Calculated properties

Task: estimate the DFT-r2SCAN result for He at an interstitial site (He(i)) in Ge2Si11Th7 (space group Pm).
Answer: binding energy for single-He insertion -0.95 eV, effective volume of one added helium atom 4.4 Å^3 and net cell magnetic moment change ΔM for one added He atom 0.00 μB

Task: estimate the DFT-r2SCAN result for interstitial He in Hf6Pd8Al3Sn3 (space group P-4m2).
Answer: binding energy for single-He insertion -1.12 eV, effective volume of one added helium atom 3.1 Å^3 and net cell magnetic moment change ΔM for one added He atom 0.00 μB

Q: What does DFT-r2SCAN give for interstitial He in Hf3S (space group Cmcm) (remark: in a cell of 24 atoms)?
A: The binding energy for single-He insertion is -2.75 eV and the effective volume of one added helium atom is 13.7 Å^3.

Task: estimate the DFT-r2SCAN result for He at an interstitial site (He(i)) in CrN2Sr (space group P21/c).
Answer: binding energy for single-He insertion -1.11 eV, effective volume of one added helium atom 2.8 Å^3 and net cell magnetic moment change ΔM for one added He atom 0.00 μB

Task: estimate the DFT (LDA) result for He at an interstitial site (He(i)) in MgS10Sc8Si (space group P-1).
Answer: binding energy for single-He insertion -0.22 eV, effective volume of one added helium atom 3.3 Å^3 and net cell magnetic moment change ΔM for one added He atom 0.00 μB

Task: estimate the DFT-PBEsol result for He at an interstitial site (He(i)) in CSiTh3 (space group Cmcm).
Answer: binding energy for single-He insertion -1.67 eV, effective volume of one added helium atom 3.8 Å^3 and net cell magnetic moment change ΔM for one added He atom 0.00 μB

Q: What does DFT-r2SCAN give for He at an interstitial site (He(i)) in GdO6RuSr2 (space group P21/c) (remark: in a cell of 20 atoms)?
A: The binding energy for single-He insertion is -1.29 eV and the effective volume of one added helium atom is 6.9 Å^3.

Task: estimate the DFT-r2SCAN result for He at an interstitial site (He(i)) in N4Pa3Sb (space group R-3m).
Answer: binding energy for single-He insertion -1.08 eV, effective volume of one added helium atom 1.9 Å^3 and net cell magnetic moment change ΔM for one added He atom 0.00 μB

Q: What does DFT-r2SCAN give for He at an interstitial site (He(i)) in SV (space group P63/mmc)?
A: The binding energy for single-He insertion is -2.39 eV, the effective volume of one added helium atom is 9.6 Å^3 and the net cell magnetic moment change ΔM for one added He atom is 0.00 μB.

Q: What does DFT-r2SCAN give for interstitial He in CaPd2O5 (space group P-1) (remark: in a cell of 32 atoms)?
A: The binding energy for single-He insertion is -0.30 eV and the effective volume of one added helium atom is 3.2 Å^3.

Task: estimate the DFT-r2SCAN result for He at an interstitial site (He(i)) in Ni14PtSc6Si7 (space group R3m).
Answer: binding energy for single-He insertion -1.08 eV, effective volume of one added helium atom 3.0 Å^3 and net cell magnetic moment change ΔM for one added He atom -1.39 μB

Q: What does DFT-r2SCAN give for interstitial He in Zr3SiC (space group Cmcm) (remark: in a cell of 20 atoms)?
A: The binding energy for single-He insertion is -2.13 eV and the effective volume of one added helium atom is 2.4 Å^3.